First-principles data

Formula; Symmetry; Case; Method; Result
MgZnPt2O6; R3, no. 146; -; DFT (r2SCAN); volume 10.6 Å³ per atom
HfAuCu; P4/nmm, no. 129; -; optB86b-vdW; volume 16.7 Å³ per atom
GaAl3As4; P-43m, no. 215; -; DFT (r2SCAN); "lattice constant a 5.675 Å; density 4.093 g/cm³; mean distance to the nearest neighbour 2.456 Å; shortest distance from Ga to its first shell of neighbours 2.462 Å; longest distance from Ga to its first shell of neighbours 2.462 Å"
RbNa5P2; P3m1, no. 156; -; DFT (r2SCAN); lowest optical phonon at the zone centre (negative if imaginary) 56.98 cm⁻¹
YPd2Ge2; I4/mmm, no. 139; +1% uniaxial strain along [100]; hybrid DFT (HSE06); volume 18.3 Å³ per atom
Hf3NbAl2; C2/m, no. 12; -; DFT (r2SCAN); "lattice constant a 8.305 Å; lattice constant b 4.794 Å; lattice constant c 5.745 Å; density 9.908 g/cm³; mean distance to the nearest neighbour 2.814 Å; mean distance from Nb to its 14 nearest neighbours 3.072 Å"
TaNbPt2S6Se2; Cm, no. 8; -3% biaxial strain in the (001) plane; GFN1-xTB (tight binding); "density of states within about 0.4 eV of the Fermi level 0.503 states/eV per atom; energy relative to the unstrained cell 9.570 meV/atom; mean in-plane stress, positive in tension -3.234 GPa"
Ba3Ca; Cmmm; -; MS1; volume 60.3 Å³ per atom